{"formula": "alpha-MgH2", "case": "at 2.5 GPa", "xc": "HSE06@PBE", "calculated E_gap [eV]": 4.85}
{"formula": "wurtzite AlN", "sg": "P63mc, hexagonal", "case": "-2.25% biaxial strain in the (0001) plane", "xc": "HSE06@PBE", "calculated E_gap [eV]": 5.94, "lab value": "unstrained AlN (wurtzite, P63mc): band gap = 6.2 eV (300 K, direct)"}
{"formula": "rock-salt PbTe", "sg": "Fm-3m", "xc": "GW (G0W0@PBE)", "calculated E_gap [eV]": 0.94, "lab value": "band gap = 0.32 eV (298 K)"}
{"formula": "PbSnTe2", "sg": "R-3m, rhombohedral", "xc": "GGA-PBE", "calculated E_gap [eV]": 0.44}
{"formula": "BaAlGeH", "sg": "P3m1, trigonal", "case": "+0.8% uniaxial strain along [0001]", "xc": "PBE0@PBE", "remark": "doubtful: the step to a band edge, which was taken from another method's bands, may not hold here", "calculated E_gap [eV]": 1.69}
{"formula": "NbRuSi", "sg": "F-43m, cubic", "case": "on the lattice of VRuSi", "xc": "GGA-PBEsol", "calculated E_gap [eV]": 0.00, "lab value": "unstrained NbRuSi (TiFeSi type, oI36, Ima2): band gap = 0 eV (a metal, no gap)"}
{"formula": "PdAsSe", "sg": "P213, cubic", "case": "on the lattice of NiAsSe", "xc": "LDA", "calculated E_gap [eV]": 0.00}
{"formula": "NaCl-type CaS", "case": "+1.5% biaxial strain in the (001) plane, other dimensions held", "xc": "GLLB-SC", "calculated E_gap [eV]": 4.67, "lab value": "unstrained CaS (Fm-3m): band gap = 4.4 eV"}